## Al2Mg2S5 (space group P-3m1)
r²SCAN+rVV10 results
pressure derivative of the band gap: -14.6 meV/GPa
calculated derivative of the band gap with respect to ln V: 0.62 eV
bulk modulus: 42.4 GPa

## Al16Fe3La4 (space group P4/mmm)
r2SCAN results
second-order elastic constant C11: 153 GPa
second-order elastic constant C12: 42.7 GPa
second-order elastic constant C13: 32.4 GPa
second-order elastic constant C33: 164 GPa
second-order elastic constant C44: 56.7 GPa
second-order elastic constant C66: 70.1 GPa

## VFe2S4 (space group P-1)
HSE06 results
calculated energy band gap: 0.71 eV

## Li2PdO6H6 (space group P-3)
r²SCAN+rVV10 results
O NQCC (absolute value): 7.90 MHz
highest ν_NQR(O): 2.20 MHz
electric field gradient Vzz at H: 3.68 ×10²¹ V/m²
EFG asymmetry parameter η at the H site: 0.08
H NQCC (absolute value): 0.255 MHz
highest ν_NQR(H): 0.196 MHz